## Zr2TaFe(110) surface (P4mm), thickness t = 8.8 Å
HSE06 results
calculated band-gap energy: 0.00 eV

## W4Sn2TeS7Se4 (P1)
MACE-MPA-0 (machine-learned potential) results
remark: doubtful: it includes the strain energy of another functional's geometry
E_form: -0.37 eV atom⁻¹

## Si5C (Cmc21), N substituting for C, 1 in 6
GFN1-xTB (tight binding) results
electronic density of states near the Fermi level (within about 0.4 eV): 0.203 states/eV per atom

## Mn2NiGe (P4/mmm), neutral H_i defect, 32-atom supercell, referenced to the pure elements
PET-OMat-S (machine-learned potential) results
formation energy E_f: -0.25 eV

## Cu2SiTe4 (P-42m)
r²SCAN results
electronic density of states near the Fermi level (within about 0.4 eV): 0.652 states/eV per atom

## PtCu3(0001) surface (P63/mmc), thickness t = 10.6 Å
PBEsol results
remark: doubtful
electronic density of states near the Fermi level (within about 0.2 eV): 0.428 states/eV per atom

## L12 VIr3, Zr_V defect, 12.5% Zr-doped
PBEsol results
electronic density of states near the Fermi level (within about 0.4 eV): 0.609 states/eV per atom

## Ti4AlSiC2 (P-6m2)
r2SCAN+rVV10 results
electronic density of states near the Fermi level (within about 0.4 eV): 0.372 states/eV per atom

## InGaAl2O6 (R-3), Sn_In defect, 1/4 substitution
LDA results
calculated largest gap near E_F: 2.686 eV
calculated ε(lowest unoccupied) − ε(highest occupied): 0.000 eV

## Nb3MoAl2C2(11-20) surface (P3m1), thickness t = 6.1 Å
HSE06 results
work function: 3.49 eV

## CsHSe(11-20) surface (R3m), thickness t = 14.0 Å
PBEsol results
film thickness measured between the outermost atomic centers: 12.03 Å
minimum interatomic distance: 1.484 Å

## CoPd4Al5 (P4/mmm), (101) surface, 8.7 Å film
PBEsol results
calculated band-gap energy: 0.00 eV

## PtAu4Ag (Cmc21)
r²SCAN results
average volume per atom: 17.1 A^3/atom

## Pt4SSe3Te4 (Pm), neutral Se vacancy (site 2 of 3), 24-atom cell
r2SCAN+rVV10 results
avg. 1NN radial relaxation around the defect (+ outward, − inward): 0.020 Å
maximum host-atom displacement Δr_max: 0.109 Å

## Cs2V5O13 (I4mm), Cl_O defect (site 4 of 4), 1/26 substitution
PBEsol results
remark: doubtful: the moment doesn't fit the electron count, so bands are partly filled on this k-mesh
net spin magnetic moment per cell: 2.553 μB
largest single-site spin moment (m_max): 0.620 μB

## AlZrTaO6 (P42nm), (100) surface, 4.7 Å film
MS0 results
remark: doubtful: it includes the strain energy of another functional's geometry
surface energy γ: 1.11 J m⁻²

## SrMg4Ge3 (P4/mmm), neutral Mg vacancy, 32-atom cell
r²SCAN results
avg. 1NN radial relaxation around the defect (+ outward, − inward): 0.023 Å
maximum host-atom displacement Δr_max: 0.178 Å

## Ni5GeSi (P4/mmm), neutral V_Ge defect, supercell of 28 atoms
HSE06 results
electronic density of states near the Fermi level (within about 0.4 eV): 0.547 states/eV per atom

## nickel(II) selenide (R-3m), sheet, thickness of 2 layers
PBEsol+DMFT results
largest lasting magnetic moment of any d shell in the paramagnetic regime: 0.111 μB
maximum instantaneous local moment of a d shell: 1.074 μB
quasiparticle mass enhancement: 1.334

## InGa2AlO6 (C2/c), (110) surface, 13.0 Å film
r²SCAN results
surface energy γ: 1.13 J m⁻²

## Na2CdSnS4(100) surface (I-4), thickness t = 6.4 Å
HSE06 results
calculated minimum direct band gap: 3.207 eV

## AlBNP(11-20) surface (P3m1), thickness t = 9.5 Å
BEEF-vdW results
remark: doubtful: it includes the strain energy of another functional's geometry
surface energy γ: 1.34 J m⁻²

## AlVO4 (C2/m), (001) surface, 6.0 Å film
PBEsol results
surface energy γ: 0.55 J m⁻²

## VNi2Al (Fm-3m), Fe_Ni defect, 1/16 substitution
r2SCAN+rVV10 results
remark: doubtful
substitution energy E_sub: 0.18 eV